Computed values

FeSnSi in I4/mmm by PET-OMat-S (machine-learned potential) → formation energy -0.1 eV/atom
Ti4WRu3 in P4/mmm by HSE06 → formation energy -0.7 eV/atom